DFT results

Formula  Symmetry  Case  Method  Remark  Result
KAlSiO4  I-4, #82  neutral vacant Al site, 28-atom cell  r2SCAN meta-GGA  -  net magnetic moment of the simulation cell (spin only) 3.001 μ_B; highest spin moment of any atom 0.518 μ_B
SrPdMnGe2  I-4m2  (100) surface, 4.3 Å film  DFT (PBEsol)  -  avg. NN distance r_NN 2.590 Å; height difference between the highest and lowest nuclei in the film 3.057 Å; shortest interatomic distance 2.451 Å
Y3Co2Al9  C2/m, #12  neutral antisite Al on the Y sublattice (12-fold site), 28-atom cell  HSE06 hybrid DFT  -  N(E) within ~0.4 eV of E_F 0.292 states/eV per atom
KNaPH  P3m1, #156  (11-20)-oriented surface, 7.4 Å film  HISS  -  electron affinity (EA) 1.9 eV
AgCuAl3  I4mm, #107  (110)-oriented surface, 4.0 Å film  mBEEF  -  work function Φ 4.5 eV
TaPd8  I4/mmm, #139  (100)-oriented surface, 4.1 Å film  BLYP  doubtful: it includes the strain energy of another functional's geometry  E_surf 1.3 J m⁻²
2H-CrS2  P63/mmc, #194  -  PBEsol+DMFT  -  largest lasting magnetic moment of any d shell in the paramagnetic regime 0.104 μ_B; maximum instantaneous local moment of a d shell 1.956 μ_B
LaPt3Al2  Cmcm, #63  (110)-oriented surface, 12.7 Å film  r2SCAN meta-GGA  -  N(E) within ~0.2 eV of E_F 0.491 states/eV per atom